[r2SCAN on HSE06 geometries] ZrHfO4 (space group Pc, monoclinic), (La_Hf + Y_Zr) complex, polar orthorhombic phase, Hf and Zr in alternate (001) planes, charge -1, spin 1/2, about C1 symmetry, nucleus: Hf with 7 O at 2.02 to 2.22 Å, 2.2 Å from the atom with the most spin (remark: this charge is never the stable one; the defect's images may have set the spin's place; the isotropic part lacks core polarization): isotropic ¹⁷⁷Hf hyperfine coupling a = -21.7 MHz, axial ¹⁷⁷Hf hyperfine coupling b (A∥ = a + 2b) = -0.65 MHz
[r2SCAN] HfC (space group Fm-3m), interstitial Ti (remark: not checked against measurements): solution energy (against bulk Ti) = 7.03 eV
[PBE0-D3(BJ)/SMD//B3LYP-D4] aqueous-phase reaction of H2O with Si(SiH3)(OH)2-SiH3 (Si cluster model) that breaks the Si-Si bond, in neat water with 6 additional explicit waters, associative route (remark: this method missed its lab check; the change with temperature is unreliable): log10 of the Eyring rate per bond in s⁻¹ (80 °C, in pure water) = 0.1, log10 of the Eyring rate per bond in s⁻¹ (160 °C, in pure water) = 0.6
[r2SCAN] wurtzite ZnO (space group P6_3mc, hexagonal), Cu_Zn center, net charge: +1, number of unpaired electrons: 2 (remark: sensitive to a small gap between the defect's levels): stretching force constant between Cu and O (the 3 nearest O) = 6.1 eV/Å², stretching force constant between Cu and O (the 4th nearest O) = 5.0 eV/Å²